First-principles data

At the r²SCAN+rVV10 level, the reaction O-Ta(NMe2)4* + H2O → O-Ta(NMe2)3(OH)* + HNMe2 (co-reactant's ligand exchange; following O-H* + Ta(NMe2)5 → O-Ta(NMe2)4* + HNMe2; the grafted Ta is bonded to one O of the surface) on hydroxylated hexagonal La2O3(0001), with 10.0 OH per nm² (1.20 nm² cell) shows a transition-state interatomic distance of the H–N bond made in the reaction of 1.35 Å, a transition-state interatomic distance of the Ta–O bond made in the reaction of 2.34 Å, a R(O-H) in the transition-state geometry, bond broken of 1.17 Å, a R(Ta-N) in the transition-state geometry, bond broken of 2.29 Å and a lower bound on the imaginary frequency of the transition state of 788 cm^-1.
According to r²SCAN+rVV10, the reaction O-Fe(iPr-amd)* + H2 → O-FeH* + HiPr-amd (co-reactant's ligand exchange; following O-H* + Fe(iPr-amd)2 → O-Fe(iPr-amd)* + HiPr-amd; the grafted Fe is bonded to one O and one OH of the surface; iPr-amd = N,N'-diisopropylacetamidinato) on α-cristobalite SiO2(101) surface with a single-silanol density of 4.9 nm⁻² (A = 1.63 nm² per surface cell) has a transition-state interatomic distance of the H–N bond made in the reaction of 1.64 Å, a transition-state interatomic distance of the Fe–H bond made in the reaction of 1.86 Å, a d(H–H) at the TS (bond cleaved) of 0.86 Å, a TS bond length of the shorter of the two Fe–N bonds that are cleaved of 1.94 Å, a TS bond length of the longer of the two Fe–N bonds that are cleaved of 2.77 Å and a lower bound on the imaginary frequency of the transition state of 347 cm^-1.